Q: What does PBE give for Sr2HfTiO6 [Pmm2]?
A: The unit-cell parameter a is 4.055 Å, the unit-cell edge length b is 8.011 Å, the lattice constant c is 4.141 Å, the density is 6.142 g/cc and the mean nearest-neighbour distance is 2.094 Å.

Q: What does PBEsol give for Ag6Cu6Sn3Sb [Pmm2] (biaxial ε_∥ = -3%, (001) plane)?
A: The largest Ag–ligand distance in the first coordination shell is 3.271 Å and the (001) out-of-plane strain is 5.068 %.

Q: What does PBE+U give for Cu3Fe2VO6 [P-3m1]?
A: The formation energy from the elements is -1.50 eV per atom.

Q: What does LDA give for Ag4Rh2HgSi [R3m]?
A: The density is 11.74 g/cc, the mean nearest-neighbour distance is 2.558 Å, the unit-cell parameter a is 4.427 Å, the lattice constant c is 21.65 Å and the d_avg (Ag site to first-shell neighbours) is 2.849 Å.

Q: What does MEAM (force field) give for CoPd [Pmmn] (biaxial ε_∥ = +1.5%, (010) plane) (remark: doubtful: it relaxed to a cell whose proportions differ from the given one's by over 8%)?
A: The total energy per atom referenced to zero strain is 8.960 meV/atom and the mean in-plane stress (negative in compression) is 7.171 GPa.

Task: estimate the revPBE result for Pb2ZrSnO6 [R3m] (at 7.5 GPa).
Answer: calculated direct gap E_g,dir 3.009 eV

Q: What does PBEsol give for MoRh3 [Pm-3m]?
A: The density is 12.15 g/cc, the mean nearest-neighbour distance is 2.694 Å, the unit-cell parameter a is 3.810 Å and the average Mo-site bond length (12 nearest neighbors) is 2.694 Å.

Task: estimate the HSEsol result for potassium metagermanate [C2/c].
Answer: calculated direct gap E_g,dir 4.105 eV

Q: What does PBEsol give for a 2D form of CuNiO4 (isotropic in-plane strain of +2%)?
A: The density of states within about 0.2 eV of the Fermi energy is 0.533 states/eV per atom, the spin polarization near the Fermi level is 50.69 %, the maximum spin magnetic moment on a single atom is 0.267 μ_B, the total energy per atom referenced to zero strain is 7.397 meV/atom and the mean in-plane stress (σ_xx + σ_yy)/2 (negative in compression) is 2.705 N/m.

Q: What does PBE+U give for Be2Gd2O5 [C2/c]?
A: The maximum spin magnetic moment on a single atom is 6.840 μ_B.

Q: What does PBEsol give for ordered Ta0.25Nb0.75N [P-6m2] (uniaxial strain ε = -1.5% along [0001])?
A: The density of states within about 0.2 eV of the Fermi energy is 0.104 states/eV per atom, the total energy per atom referenced to zero strain is 6.125 meV/atom and the uniaxial stress (+ tensile, − compressive) is -11.98 GPa.

Q: What does PBE give for ordered Zr0.5Ti0.5Si [P-6m2]?
A: The calculated E_g is 0.00 eV.

Task: estimate the RPBE result for Li6NbAsO8 [P2] (+3% uniaxial strain along [010]).
Answer: calculated direct gap E_g,dir 3.471 eV

Task: estimate the r²SCAN+D4 result for Bi2Te [P-3m1] (remark: doubtful).
Answer: density of states within about 0.4 eV of the Fermi energy 0.478 states/eV per atom

Q: What does MACE-MPA-0 (machine-learned potential) give for defect chalcopyrite HgAl2Te4 (at 2 GPa)?
A: The cell volume per atom is 32.1 A^3/atom.

Q: What does PBE give for Zr2HfC3 [P-3m1]?
A: The density of states within about 0.2 eV of the Fermi energy is 0.148 states/eV per atom, the directionally averaged bare plasma frequency is 3.244 eV, the ħω_p,ab is 3.241 eV, the Drude ħω_p (c-axis component) is 3.250 eV, the ⟨ρλ⟩ (orientational average) is 30.43 10⁻¹⁶ Ω m² and the resistivity–mean free path product in the basal plane is 30.74 10⁻¹⁶ Ω m².